First-principles data

formula	symmetry	theory	remark	formation energy referenced to the Pm-3m phases of Ca3NbO4 and Sr3NbO4 [meV per atom]
Sr3Ca3Nb2O8	Fmmm	GGA-PBE	doubtful: it includes the strain energy of another functional's geometry	29.54